Simulation summary

At the DFT-r2SCAN level, La₂CoCuGe₄ (#38) shows a single-crystal elastic constant C44 of 61.3 GPa, a single-crystal elastic constant C55 of 64.0 GPa and a single-crystal elastic constant C66 of 52.0 GPa.